compound & symmetry & method & result \\
\hline
KMnSnCl$_{5}$ & C2/c & r2SCAN+U+rVV10 & volume 30.1 Å³/atom \\
double perovskite strontium gadolinium tantalate & - & r2SCAN & hole mass (at 7° from c) 2.8 m_e; hole mass (along b) 3.0 m_e; hole mass (at 7° from the normal to the bc plane) 4.0 m_e \\